DFT results

Mn2Ti3AlS8 (R-3m) by PET-OMat-S (machine-learned potential) => shear modulus (Hill average) 27.93 GPa, Young's modulus (Hill average) 74.25 GPa, elastic constant C11 107.4 GPa, elastic constant C12 49.62 GPa, elastic constant C13 51.90 GPa, elastic constant C33 135.3 GPa
Hf2VS6 (R-3), -3% biaxial strain in the (0001) plane by PBEsol+SOC => density of states within about 0.2 eV of the Fermi level 0.453 states/eV per atom, largest spin moment on one atom 0.964 μB, largest orbital moment on one atom, in size 0.010 μB
Pb3Zn5S6Se2 (P3m1) by PBEsol => formation energy -0.56 eV per atom
NbGa2O4 (Imma) by r2SCAN => density of states within about 0.4 eV of the Fermi level 0.488 states/eV per atom
MgCo2Pb (P4/mmm), on the lattice of MgCo2Sn by mBEEF => density of states within about 0.2 eV of the Fermi level 0.555 states/eV per atom, mean Fermi velocity 4.505 10⁵ m/s, spin polarisation near the Fermi level -8.28 %, largest spin moment on one atom 0.773 μB
Cu2Bi2ZrO4SeS (Cmcm) by r2SCAN => calculated band gap 0.63 eV
Ta3ZrW2C3 (P3m1) by SCAN => density of states within about 0.2 eV of the Fermi level 0.455 states/eV per atom
Co2Ni (P-3m1) by EAM (force field) => lowest optical phonon at the zone centre (negative if imaginary) 113.7 cm⁻¹
Ir7Cd (Fm-3m) by SevenNet-0 (machine-learned potential) => longitudinal speed of sound in a polycrystal 4.431 km/s, transverse speed of sound in a polycrystal 1.881 km/s, elastic Debye temperature 256.4 K
Au6PbBi (Pmm2), constrained to the Au6GaBi lattice by AM05 => density of states within about 0.2 eV of the Fermi level 0.294 states/eV per atom
Na2LiSbTe4 (I-4) by LDA => formation energy -0.45 eV per atom
SrIrCo (Imma) by AM05 => magnetic moment 0.53 μB per atom